Computed values

Calculations on hafnium indium carbide MAX phase (spin-orbit: if heavy) with the bands' velocities (r²SCAN, with PBEsol's spin-orbit correction) yield a Drude plasma frequency from r2SCAN, SOC-corrected where applicable of 4.11 eV. With time-dependent r²SCAN, we obtain for Li2BaSiS4 in I-42m a TDDFT principal electron energy-loss peak position of 20.7 eV. Calculations on BaZrTe₃ in Pnma (temperature: 600, bands: hse06, carriers: electrons, doping: 19) with r²SCAN's bands fitted to HSE06's (with spin-orbit coupling) yield a HSE06 band gap of the underlying bands, including spin–orbit coupling of 0.27 eV. With HSE06 hybrid DFT, we obtain for Pb₂HfTiO₆ in R3 a magnetic moment of 0.00 μB/atom. With HSE06 hybrid DFT, we obtain for TlTaO₃F₂ in Cc a ΔHf of -2.24 eV/atom. With r2SCAN meta-GGA, we obtain for Au₂Be₃ in Cmcm a shear modulus G of 38 GPa and an elastic modulus of 105 GPa. With r2SCAN meta-GGA, we obtain for Zr₂CN in R3̄m a theoretical density of 6.88 g/cm3, a decomposition energy ΔEd (compound minus competing phases) of 8 meV per atom, a cohesive energy Ec of 7.47 eV/atom and a density of states at the Fermi level of 0.25 per eV per atom. Calculations on YWN₃ in Pna2₁ with r²SCANh yield a computed Eg of 2.18 eV.